Calculated properties

SOGGA predicts that Li substituting for Ir in Mo3Ir [Pm-3n] (1 in 8) has a density of states within about 0.4 eV of the Fermi level of 0.976 states/eV per atom.